## barium bismuth oxide Ba7Bi3O2 in #139, neutral missing barium atom (v_Ba) (site 2 of 3), 24-atom cell, from the pure elements
DFT-r2SCAN results
formation energy: 1.35 eV

## AgCuHgS4Si in #7
PET-OMat-S (machine-learned potential) results
transverse speed of sound in a polycrystal: 2.035 km/s
elastic Debye temperature: 245.8 K

## CaO4Se in #64
optB88-vdW results
remark: doubtful: it includes the strain energy of another functional's geometry
formation energy: -1.63 eV/atom
observed: CaO4Se (phase not stated): formation enthalpy -265.25 kcal/mol (298 K)

## ordered Hf0.5Zr0.5Ta0.75Nb0.25Sn in #5
PET-OMat-S (machine-learned potential) results
bulk modulus: 129 GPa